Simulation summary

Compound; Symmetry; Functional; Remark; Alloy formation enthalpy from the C2/m parent compounds LaY5As6 and LaY5P6 [meV atom⁻¹]
AsLaP5Y5; P1, #1; WC; doubtful: it includes the strain energy of another functional's geometry; 2.071